DFT results

MoPd12Au3 [P4/mmm], Pt substituting for Au (site 2 of 2), 1 in 6; GGA-PBEsol; density of states N(E) averaged over approximately EF ± 0.4 eV: 1.160 states/eV per atom
TiTaMoRu [F-43m], Sc substituting for Ta, 1 in 8; GGA-PBEsol; density of states N(E) averaged over approximately EF ± 0.4 eV: 0.739 states/eV per atom
hexagonal TaCu2 [No. 191], Hf_Ta, 1 in 12; r²SCAN+SOC; density of states N(E) averaged over approximately EF ± 0.4 eV: 0.305 states/eV per atom
Au4CuSn3 [P-6m2], neutral Cu-on-Sn antisite (site 2 of 2), 32-atom cell; HSE; density of states N(E) averaged over approximately EF ± 0.4 eV: 0.345 states/eV per atom
trigonal ZrSnS2Te2 [No. 156], Ga_Sn (next to 6 S), 1 in 8; MS-PBEl; density of states N(E) averaged over approximately EF ± 0.4 eV: 0.311 states/eV per atom
orthorhombic TaIrSi [No. 62]; r²SCAN+SOC; density of states N(E) averaged over approximately EF ± 0.4 eV: 0.274 states/eV per atom
RuCoNi2Si8 [Fmmm], Al substituting for Ni, 1 in 4; HISS; density of states N(E) averaged over approximately EF ± 0.4 eV: 0.153 states/eV per atom
cubic RhAl2 [No. 225]; vdW-DF-cx; density of states N(E) averaged over approximately EF ± 0.4 eV: 0.450 states/eV per atom
monoclinic ordered Ta0.25Nb0.75Al3 [No. 10], Ge_Al (site 1 of 6), 1 in 24; HSEsol; density of states N(E) averaged over approximately EF ± 0.4 eV: 0.146 states/eV per atom
TiCoNiCu [Pmmm], Au substituting for Ni, 1 in 8; r²SCAN; density of states N(E) averaged over approximately EF ± 0.4 eV: 0.568 states/eV per atom
tetragonal Nb5Fe4Si4 [No. 87], Fe_Nb× (12-fold site), 26-atom cell; TM; density of states N(E) averaged over approximately EF ± 0.4 eV: 0.781 states/eV per atom; spin polarization around the Fermi energy: -13.56 %; M_tot per cell: 16.67 μB; maximum spin magnetic moment on a single atom: 1.991 μB
rhombohedral Zr3O [No. 167], Na_Zr, 1 in 24; HSE; density of states N(E) averaged over approximately EF ± 0.4 eV: 0.416 states/eV per atom
orthorhombic NiAl3 [No. 62], Ga_Ni, 1 in 8; HSE; density of states N(E) averaged over approximately EF ± 0.4 eV: 0.213 states/eV per atom
monoclinic Mg2CuPt11Ga2 [No. 8], far pair; r²SCAN-L; density of states N(E) averaged over approximately EF ± 0.4 eV: 0.659 states/eV per atom
delta-AuSn, Mo_Sn, 1 in 16; GGA-PBEsol; density of states N(E) averaged over approximately EF ± 0.4 eV: 0.414 states/eV per atom; spin polarization around the Fermi energy: 3.17 %; M_tot per cell: 3.291 μB; maximum spin magnetic moment on a single atom: 2.332 μB
orthorhombic ordered Nb2MoSi1.5Ge0.5 [No. 38]; vdW-DF2; density of states N(E) averaged over approximately EF ± 0.4 eV: 0.697 states/eV per atom; formation energy referenced to the P4/mbm phases of Nb2MoSi2 and Nb2MoGe2: 2.058 meV per atom
tetragonal Sr2Ag3In4Sn [No. 115], V_Ag× (5-fold site), 30-atom cell; GGA-PBEsol; density of states N(E) averaged over approximately EF ± 0.4 eV: 0.438 states/eV per atom
orthorhombic Ba2Pd4SbBi3 [No. 21], Ge_Bi (4-fold site), 1 in 9; HSE; density of states N(E) averaged over approximately EF ± 0.4 eV: 0.424 states/eV per atom
trigonal CoPtNi2Si5 [No. 156], As_Si (site 5 of 5), 1 in 20; r²SCAN+SOC; density of states N(E) averaged over approximately EF ± 0.4 eV: 0.365 states/eV per atom
orthorhombic TaW5Mo6 [No. 71], W_Mo× (next to 2 Ta and 6 W), 24-atom cell; GGA-PBEsol; density of states N(E) averaged over approximately EF ± 0.4 eV: 0.487 states/eV per atom
trigonal TiV8Mo3 [No. 156], Ta_Mo (next to 3 Mo, 1 Ti and 12 V), 1 in 9; HSE; density of states N(E) averaged over approximately EF ± 0.4 eV: 0.469 states/eV per atom
triclinic Ti5TaC5 [No. 2], Ta_i×, 33-atom cell; r²SCAN; density of states N(E) averaged over approximately EF ± 0.4 eV: 0.305 states/eV per atom
orthorhombic TiAl2 [No. 65], Pt_Al (site 1 of 3), 1 in 24; optPBE-vdW; density of states N(E) averaged over approximately EF ± 0.4 eV: 0.506 states/eV per atom
tetragonal ordered TiCoNiGa0.5Al0.5 [No. 115]; BEEF-vdW; density of states N(E) averaged over approximately EF ± 0.4 eV: 0.871 states/eV per atom; spin polarization around the Fermi energy: -5.82 %; maximum spin magnetic moment on a single atom: 0.460 μB